Cleavage fracture on (10$\bar{1}$0) planes in AlN (P6$_{3}$mc) (wurtzite structure, cut between atomic planes 1.79 Å apart, with Al and N outermost on both sides) was studied in r²SCAN (remark: on a k-mesh that may miss the band edges), where its calculated band gap at a rigid opening of 1.4 Å equals 2.64 eV, its calculated band gap at a rigid opening of 1.9 Å equals 2.12 eV, its calculated band gap at a rigid opening of 2.6 Å equals 1.80 eV and its calculated band gap at a rigid opening of 3.6 Å equals 1.69 eV.
Within HSE06 on r2SCAN geometries, Ge (Fd$\bar{3}$m) (under a constant hydrostatic pressure of 8 GPa, in tension along [111], other stresses relaxed, stress and strain counted from the hydrostatic state) (remark: on a coarse k-mesh that may miss the band edges) is found to have an E$_{g}$ at the highest stress reached with r2SCAN of 0.00 eV.
Within r²SCAN, Si (Fd$\bar{3}$m) (in biaxial tension in (110), equal strains in the plane, free along its normal) (remark: on a k-mesh that may miss the band edges) is found to have a calculated E$_{g}$ at 22% in-plane biaxial strain of 0.00 eV.